{"compound": "amorphous oxide of In and Ga in the atomic ratio 1:1", "system": "Ga atom (bonded to 4 O; 3.30 Å from the defect) at interstitial H (charge -1; as H on metal; nearest metals Ga at 1.5 Å, In at 2.3 Å, Ga at 3.2 Å, In at 3.3 Å and Ga at 3.3 Å)", "method": "HSE06 on r2SCAN geometries", "remark": "such values missed their lab check; a learned potential made the glass; usually not the lowest form at this charge", "quadrupole coupling C_Q of ⁷¹Ga [MHz]": 12.3}
{"compound": "amorphous phase of In-Ga-Zn-O with 3:2:1 cation stoichiometry", "system": "Ga atom (bonded to 5 O at 1.88 to 2.11 Å), quenched structure 3, no defects", "method": "HSE06 on r2SCAN geometries", "remark": "such values missed their lab check; a learned potential made the glass", "quadrupole coupling C_Q of ⁷¹Ga [MHz]": 5.0}